First-principles data

## BaPaZnP3 (P2_1/m)
r2SCAN+rVV10 results
mean Bader basin volume V_Bader of Ba: 27.7 Å³
mean Bader basin volume V_Bader of Pa: 20.2 Å³
mean Bader basin volume V_Bader of Zn: 13.6 Å³
mean Bader basin volume V_Bader of P: 30.9 Å³

## CaAu2Zn2Ga (P-3m1)
r²SCAN results
E_form: -0.42 eV atom⁻¹